Calculated properties

| Compound | Symmetry | Case | Method | Heat of solution of Nb on Ta's site [eV] | Heat of solution of Nb on Ta's site at saturation [eV] | Change of volume by one atom of Nb on Ta's site [Å³] |
|---|---|---|---|---|---|---|
| cubic TaRu$_{3}$ | Pm-3m | isolated Nb solute atom | PBEsol | -0.65 | 0.00 | -0.1 |